{"compound": "Mn₂₃Er₆C", "space_group": "Fm3̄m, No. 225", "method": "PBE", "E_f [eV/atom]": 0.00}
{"compound": "Mn₆SrBa₅O₁₈", "space_group": "P6̄m2, No. 187", "method": "PBE+U", "E_f [eV/atom]": -2.49}
{"compound": "VCoSi", "space_group": "F-43m", "method": "MACE-MPA-0 (machine-learned potential)", "E_f [eV/atom]": -0.46}
{"compound": "Al₁₀RuTi₅", "space_group": "P4mm, No. 99", "method": "PET-OMat-S (machine-learned potential)", "E_f [eV/atom]": -0.43}
{"compound": "RuCoNiGe6", "space_group": "Imm2", "method": "PBE", "remark": "doubtful: it includes the strain energy of another functional's geometry", "E_f [eV/atom]": -0.05}
{"compound": "HfAl₂BaO₆", "space_group": "P4/mmm, No. 123", "method": "LDA", "remark": "doubtful: it includes the strain energy of another functional's geometry", "E_f [eV/atom]": -3.35}
{"compound": "ordered Sb₂Se₀.₅Te₂.₅", "space_group": "P1, No. 1", "method": "r²SCAN+D3(BJ)", "E_f [eV/atom]": -0.15}
{"compound": "CoNiSi", "space_group": "F-43m", "method": "LDA", "E_f [eV/atom]": -0.08}
{"compound": "TiAl (titanium aluminide)", "space_group": "P6̄m2, No. 187", "method": "LDA", "E_f [eV/atom]": -0.28, "experiment": "TiAl (P4/mmm): formation enthalpy = -75 kJ/mol"}
{"compound": "SiSeBr₂", "space_group": "C2/m, No. 12", "method": "PET-OMAD-S (machine-learned potential)", "remark": "doubtful: it includes the strain energy of another functional's geometry", "E_f [eV/atom]": -0.16}
{"compound": "Y₂GeSiO₇", "space_group": "Cm, No. 8", "method": "MACE-MPA-0+D3(BJ) (machine-learned potential)", "E_f [eV/atom]": -3.14}
{"compound": "Ti₂Ba₂Se₃Te₃", "space_group": "P6̄m2, No. 187", "method": "PBE", "E_f [eV/atom]": -1.26}